Simulation summary

formula; space group; theory; result
α-ThNi₂P₂; -; r²SCAN; "zz component of the Th electric-field-gradient tensor in its principal axis system -7.56 ×10²¹ V/m²; Th quadrupolar asymmetry parameter η_Q 0.39; absolute value of the nuclear quadrupole coupling constant of thorium 568 MHz; highest zero-field quadrupole resonance frequency of the Th nuclei 166 MHz"
monoclinic NaTiCl₂F₂; C2/c; r²SCAN+U; "zz component of the Na electric-field-gradient tensor in its principal axis system 0.78 ×10²¹ V/m²; Na quadrupolar asymmetry parameter η_Q 0.87; absolute value of the nuclear quadrupole coupling constant of sodium 1.95 MHz; highest zero-field quadrupole resonance frequency of the Na nuclei 1.09 MHz; zz component of the Ti electric-field-gradient tensor in its principal axis system -2.48 ×10²¹ V/m²; Ti quadrupolar asymmetry parameter η_Q 0.16"
Cs2KAuF6; Fm-3m; r²SCAN; "zz component of the F electric-field-gradient tensor in its principal axis system 13.1 ×10²¹ V/m²; F quadrupolar asymmetry parameter η_Q 0.00"
orthorhombic ScRhIrZn; Pmmm; r²SCAN; "zz component of the Sc electric-field-gradient tensor in its principal axis system 1.35 ×10²¹ V/m²; Sc quadrupolar asymmetry parameter η_Q 0.90; absolute value of the nuclear quadrupole coupling constant of scandium 7.16 MHz; highest zero-field quadrupole resonance frequency of the Sc nuclei 1.40 MHz; zz component of the Rh electric-field-gradient tensor in its principal axis system -8.83 ×10²¹ V/m²; Rh quadrupolar asymmetry parameter η_Q 0.48"
trigonal RbNaNpBr₆; P-31c; r²SCAN+U; "zz component of the Rb electric-field-gradient tensor in its principal axis system -0.94 ×10²¹ V/m²; Rb quadrupolar asymmetry parameter η_Q 0.00; absolute value of the nuclear quadrupole coupling constant of rubidium 3.03 MHz; highest zero-field quadrupole resonance frequency of the Rb nuclei 1.51 MHz; zz component of the Na electric-field-gradient tensor in its principal axis system 0.102 ×10²¹ V/m²; Na quadrupolar asymmetry parameter η_Q 0.00"
monoclinic Cs₂AlCl₅; P2₁/c; r²SCAN+rVV10; "zz component of the Al electric-field-gradient tensor in its principal axis system -0.39 ×10²¹ V/m²; Al quadrupolar asymmetry parameter η_Q 0.32; absolute value of the nuclear quadrupole coupling constant of aluminum 1.38 MHz; highest zero-field quadrupole resonance frequency of the Al nuclei 0.406 MHz"
monoclinic Ba₃Rh₂Bi₄; C2/m; r²SCAN+rVV10; "zz component of the Rh electric-field-gradient tensor in its principal axis system 3.17 ×10²¹ V/m²; Rh quadrupolar asymmetry parameter η_Q 0.22"
orthorhombic RbGdAgTe₃; Cmcm; r²SCAN+rVV10; "zz component of the Rb electric-field-gradient tensor in its principal axis system 0.85 ×10²¹ V/m²; Rb quadrupolar asymmetry parameter η_Q 0.94; absolute value of the nuclear quadrupole coupling constant of rubidium 2.74 MHz; highest zero-field quadrupole resonance frequency of the Rb nuclei 1.56 MHz; zz component of the Ag electric-field-gradient tensor in its principal axis system -2.33 ×10²¹ V/m²; Ag quadrupolar asymmetry parameter η_Q 0.56"
orthorhombic PuRuB₄; Cmmm; r²SCAN; "zz component of the Ru electric-field-gradient tensor in its principal axis system 3.09 ×10²¹ V/m²; Ru quadrupolar asymmetry parameter η_Q 0.74; absolute value of the nuclear quadrupole coupling constant of ruthenium 34.3 MHz; highest zero-field quadrupole resonance frequency of the Ru nuclei 9.48 MHz"
monoclinic Sr₂PdZrO₆; P2₁/c; r²SCAN; "zz component of the Sr electric-field-gradient tensor in its principal axis system -3.72 ×10²¹ V/m²; Sr quadrupolar asymmetry parameter η_Q 0.69; absolute value of the nuclear quadrupole coupling constant of strontium 27.5 MHz; highest zero-field quadrupole resonance frequency of the Sr nuclei 4.39 MHz; zz component of the Zr electric-field-gradient tensor in its principal axis system 0.57 ×10²¹ V/m²; Zr quadrupolar asymmetry parameter η_Q 0.64"
tetragonal Ti₅Ga₂Al; I4/mmm; r²SCAN; "zz component of the Ga electric-field-gradient tensor in its principal axis system -7.73 ×10²¹ V/m²; Ga quadrupolar asymmetry parameter η_Q 0.00; absolute value of the nuclear quadrupole coupling constant of gallium 32.0 MHz; highest zero-field quadrupole resonance frequency of the Ga nuclei 16.0 MHz; zz component of the Al electric-field-gradient tensor in its principal axis system 0.04 ×10²¹ V/m²"
triclinic Li₆Mn₂O₇; P-1; r²SCAN+U; "zz component of the Mn electric-field-gradient tensor in its principal axis system 3.30 ×10²¹ V/m²; Mn quadrupolar asymmetry parameter η_Q 0.58; absolute value of the nuclear quadrupole coupling constant of manganese 26.3 MHz; highest zero-field quadrupole resonance frequency of the Mn nuclei 7.46 MHz"
tetragonal RuPd₂Al₃; P4/mmm; r²SCAN; "zz component of the Ru electric-field-gradient tensor in its principal axis system 2.95 ×10²¹ V/m²; Ru quadrupolar asymmetry parameter η_Q 0.00; absolute value of the nuclear quadrupole coupling constant of ruthenium 32.8 MHz; highest zero-field quadrupole resonance frequency of the Ru nuclei 9.83 MHz; zz component of the Pd electric-field-gradient tensor in its principal axis system -3.05 ×10²¹ V/m²; Pd quadrupolar asymmetry parameter η_Q 0.00"
trigonal Ba₃CdRe₂O₉; P-3m1; r²SCAN; "zz component of the Cd electric-field-gradient tensor in its principal axis system -2.18 ×10²¹ V/m²; Cd quadrupolar asymmetry parameter η_Q 0.61; zz component of the Re electric-field-gradient tensor in its principal axis system 5.93 ×10²¹ V/m²; Re quadrupolar asymmetry parameter η_Q 0.02; absolute value of the nuclear quadrupole coupling constant of rhenium 278 MHz; highest zero-field quadrupole resonance frequency of the Re nuclei 83.5 MHz"
Al4Sb3As; P-43m; r²SCAN+rVV10; "zz component of the Al electric-field-gradient tensor in its principal axis system 0.132 ×10²¹ V/m²; Al quadrupolar asymmetry parameter η_Q 0.00; absolute value of the nuclear quadrupole coupling constant of aluminum 0.469 MHz; highest zero-field quadrupole resonance frequency of the Al nuclei 0.141 MHz; zz component of the Sb electric-field-gradient tensor in its principal axis system -3.36 ×10²¹ V/m²; Sb quadrupolar asymmetry parameter η_Q 0.00"
monoclinic Ag₂AuZnGa; P2₁/m; r²SCAN; "zz component of the Zn electric-field-gradient tensor in its principal axis system 1.63 ×10²¹ V/m²; Zn quadrupolar asymmetry parameter η_Q 0.79; absolute value of the nuclear quadrupole coupling constant of zinc 4.80 MHz; highest zero-field quadrupole resonance frequency of the Zn nuclei 1.31 MHz; zz component of the Ga electric-field-gradient tensor in its principal axis system 1.37 ×10²¹ V/m²; Ga quadrupolar asymmetry parameter η_Q 0.52"
rhombohedral Rh₄AsP; R-3m; r²SCAN; "zz component of the As electric-field-gradient tensor in its principal axis system 1.85 ×10²¹ V/m²; As quadrupolar asymmetry parameter η_Q 0.00; absolute value of the nuclear quadrupole coupling constant of arsenic 13.9 MHz; highest zero-field quadrupole resonance frequency of the As nuclei 6.97 MHz; zz component of the P electric-field-gradient tensor in its principal axis system -0.97 ×10²¹ V/m²; P quadrupolar asymmetry parameter η_Q 0.00"
monoclinic Ba₂Ga(OH)₇; C2/c; r²SCAN; "zz component of the Ba electric-field-gradient tensor in its principal axis system 3.96 ×10²¹ V/m²; Ba quadrupolar asymmetry parameter η_Q 0.24; absolute value of the nuclear quadrupole coupling constant of barium 22.6 MHz; highest zero-field quadrupole resonance frequency of the Ba nuclei 11.4 MHz; zz component of the Ga electric-field-gradient tensor in its principal axis system -6.88 ×10²¹ V/m²; Ga quadrupolar asymmetry parameter η_Q 0.84"
VCuGaAl; Pmmm; r²SCAN; "zz component of the Al electric-field-gradient tensor in its principal axis system 2.46 ×10²¹ V/m²; Al quadrupolar asymmetry parameter η_Q 0.53; absolute value of the nuclear quadrupole coupling constant of aluminum 8.70 MHz; highest zero-field quadrupole resonance frequency of the Al nuclei 2.49 MHz"
tetragonal La₂NiIn; P4/mmm; r²SCAN; "zz component of the La electric-field-gradient tensor in its principal axis system 0.11 ×10²¹ V/m²; La quadrupolar asymmetry parameter η_Q 0.00; absolute value of the nuclear quadrupole coupling constant of lanthanum 0.562 MHz; highest zero-field quadrupole resonance frequency of the La nuclei 0.120 MHz; zz component of the Ni electric-field-gradient tensor in its principal axis system 0.10 ×10²¹ V/m²; Ni quadrupolar asymmetry parameter η_Q 0.00"
triclinic TlSe₂F₉; P-1; r²SCAN+rVV10; "zz component of the Tl electric-field-gradient tensor in its principal axis system 4.21 ×10²¹ V/m²; Tl quadrupolar asymmetry parameter η_Q 0.91"
tetragonal LiSrPdAs₂; I-4m2; r²SCAN; "zz component of the Li electric-field-gradient tensor in its principal axis system -0.03 ×10²¹ V/m²; zz component of the Sr electric-field-gradient tensor in its principal axis system -0.12 ×10²¹ V/m²; Sr quadrupolar asymmetry parameter η_Q 0.00; absolute value of the nuclear quadrupole coupling constant of strontium 0.849 MHz; highest zero-field quadrupole resonance frequency of the Sr nuclei 0.141 MHz; zz component of the As electric-field-gradient tensor in its principal axis system 19.8 ×10²¹ V/m²"
BaV2TeO8; P21/c; r²SCAN; "zz component of the Ba electric-field-gradient tensor in its principal axis system -9.83 ×10²¹ V/m²; Ba quadrupolar asymmetry parameter η_Q 0.56; absolute value of the nuclear quadrupole coupling constant of barium 56.1 MHz; highest zero-field quadrupole resonance frequency of the Ba nuclei 29.5 MHz; zz component of the Te electric-field-gradient tensor in its principal axis system -45.3 ×10²¹ V/m²; Te quadrupolar asymmetry parameter η_Q 0.10"
boron trioxide-I; -; r²SCAN; "zz component of the B electric-field-gradient tensor in its principal axis system 2.64 ×10²¹ V/m²; B quadrupolar asymmetry parameter η_Q 0.08; absolute value of the nuclear quadrupole coupling constant of boron 2.59 MHz; highest zero-field quadrupole resonance frequency of the B nuclei 1.30 MHz"